Computed values

- TiN(111), with a full layer of O in the places of the next N, and H on one O in three versus amorphous HfO2 with 6.7 OH per nm², initial uptake of MoO2Cl2 after the inhibitor butanethiol (100 Pa; a full layer wherever it stays), precursor at 10 Pa: transition-state theory on r2SCAN+rVV10 (no better than guessing on published processes) (remark: this method missed its lab check on sticking probabilities; first steps on ideal surfaces, not a film's selectivity; one patch of a glass that a learned potential made; the limits are for a further step that takes 1 s or no time; this approach missed its lab check on selectivity; uptake on oxidised TiN is rough) lower limit of log10 of the uptake rate on oxidised TiN over that on HfO2 (250 °C) -1.5, upper limit of log10 of the uptake rate on oxidised TiN over that on HfO2 (250 °C) 3.6